When Co1 Fe1 Mn2 in Immm, No. 71 (biaxially strained by +2.4% in the (001) plane) is calculated with r2SCAN, the density of states within about 0.2 eV of the Fermi level is 0.645 states/eV per atom, the mean Fermi velocity is 3.410 10⁵ m/s, the spin polarisation near the Fermi level is -46.81 % and the largest spin moment on one atom is 3.347 μB.
We ran PBE on δ′-NbN in P63/mmc (-1% uniaxial strain along [0001]) and found that its density of states within about 0.2 eV of the Fermi level is 0.210 states/eV per atom, its mean Fermi velocity is 4.656 10⁵ m/s, its energy relative to the unstrained cell is 1.907 meV/atom and its uniaxial stress, positive in tension is -5.596 GPa.